Calculated properties

Calculations on the reaction MoCl5 → MoCl4* + Cl* at a full inhibitor layer of phenol (bound by phenol → C6H5O* + ½ H2; 2.6 per nm²) on bare molybdenum(110) (surface cell area 1.54 nm²) with r²SCAN+rVV10 yield a shorter of the two reacting Mo-Cl distances at the TS of 2.55 angstrom and a longer reacting Mo–Cl bond distance at the saddle point of 3.10 angstrom.
Calculations on the reaction MoO2Cl2 → MoO2Cl* + Cl* at a full inhibitor layer of benzotriazole (bound by benzotriazole → C6H4N3* + ½ H2; 5.0 per nm²) on pristine (100) surface of TiN (surface cell area 1.78 nm²) with r²SCAN+rVV10 (remark: its electronic state is in doubt) yield a dTS(Mo–Cl), reacting atoms of 2.90 angstrom and a dTS(Cl–Ti), reacting atoms of 2.94 angstrom.
Calculations on the reaction MoO2Cl2 → MoO2Cl* + Cl* at a full inhibitor layer of 3-hexyne (bound by hexyne → C6H9* + H*; 2.6 per nm²), less one molecule per cell, on bare C54-TiSi2(001) (1.57 nm² cell) with r²SCAN+rVV10 (remark: the slab has a lower form) yield a dTS(Mo–Cl), reacting atoms of 4.01 angstrom, a dTS(Mo–Si), reacting atoms of 3.42 angstrom and a dTS(Cl–Ti), reacting atoms of 2.29 angstrom.